| compound | symmetry | system | method | remark | result |
|---|---|---|---|---|---|
| CuAu-type In0.5Ga0.5As | - | pair made of a silicon-on-gallium substitution and a hydrogen interstitial, In and Ga in alternate (001) planes (the real alloy is mostly random), charge 0, atom: As with 1 Ga at 2.47 Å, 2 In at 2.62 Å and 1 Si at 2.95 Å, 2.9 Å from the defect | r²SCAN ΔSCF | such values missed their lab check; one k-point can split like atoms by about 0.3 eV | As 3d core-electron binding energy shift (ΔCEBE) relative to the pristine lattice -0.33 eV; As 3d BE shift due to initial-state effects, relative to the perfect lattice -0.25 eV; final-state contribution to the As 3d core-level shift relative to the perfect crystal -0.08 eV |
| α-Al2O3 | - | arsenic-on-oxygen substitution, charge +1, atom: As with 1 O at 1.98 Å and 3 Al at 2.21 to 2.27 Å, part of the defect | r²SCAN ΔSCF | such values missed their lab check | As 3d binding energy minus that of arsenic substituting for aluminum in charge state +2 -5.30 eV; As 3d initial-state CLS vs. As_Al (q = +2) -5.65 eV; final-state contribution to the As 3d core-level shift relative to As on the Al site in charge state +2 0.35 eV |
| GaAs | - | nitrogen interstitial, charge +1, atom: As with 1 N at 1.90 Å and 3 Ga at 2.45 to 2.64 Å, 1.9 Å from the defect | r²SCAN ΔSCF | such values missed their lab check; one k-point can split like atoms by about 0.3 eV | As 3d core-electron binding energy shift (ΔCEBE) relative to the pristine lattice 1.01 eV; As 3d BE shift due to initial-state effects, relative to the perfect lattice 1.02 eV; final-state contribution to the As 3d core-level shift relative to the perfect crystal -0.01 eV |
| α-quartz SiO2 | P3221 | As on O's site, charge +1, atom: As with 2 Si at 2.32 to 2.34 Å and 4 O at 2.64 to 2.96 Å, part of the defect | r²SCAN ΔSCF | such values missed their lab check; the ground state's spin is unsure; less sure, as charge may have moved towards the hole | As 3d binding energy minus that of arsenic substituting for silicon in charge state +1 -3.70 eV; final-state contribution to the As 3d core-level shift relative to As on the Si site in charge state +1 -0.57 eV |
| Al2O3 on arsenic-terminated (001) In0.5Ga0.5As | - | As atom (bonded to 2 Ga at 2.40 to 2.50 Å and 2 In at 2.64 to 2.72 Å; 3.2 Å from the defect's centre; 4.0 Å into the In0.5Ga0.5As from the interface) at O on As's site with added H (charge +2; 3.0 Å into the In0.5Ga0.5As from the interface) in a stack | PBEsol ΔSCF on HSE06 geometries | atoms' shifts narrowly missed their lab check; one small model of the interface; the alloy is an ordered stand-in | EB(As 3d) − ⟨EB⟩(As 3d inside defect-free In0.5Ga0.5As) 0.43 eV; As 3d initial-state shift with respect to the average binding energy in the interior of the In0.5Ga0.5As without the defect 0.44 eV; As 3d core-level shift due to final-state screening, measured from the interior average of the In0.5Ga0.5As with the defect absent -0.01 eV |
| Si | - | pair made of a substitutional arsenic impurity and a substitutional tellurium impurity, charge +1, atom: As with 3 Si at 2.35 to 2.36 Å, part of the defect | HSE06 ΔSCF on r²SCAN geometries | such values missed their lab check; one k-point can split like atoms by about 0.3 eV | As 3d binding energy minus that of arsenic substituting for silicon in charge state +1 -1.23 eV |
| c-BAs | - | germanium-on-boron substitution, charge +1, atom: As with 3 B at 2.05 Å and 1 Ge at 2.32 Å, 2.3 Å from the defect | PBEsol ΔSCF on r²SCAN geometries | such values missed their lab check | As 3d core-electron binding energy shift (ΔCEBE) relative to the pristine lattice 0.58 eV |
| AlAs | - | antisite arsenic on the aluminum sublattice, charge +2, atom: As with 4 As at 2.48 Å, part of the defect | HSE06 ΔSCF on r²SCAN geometries | such values missed their lab check | As 3d core-electron binding energy shift (ΔCEBE) relative to the pristine lattice 2.95 eV |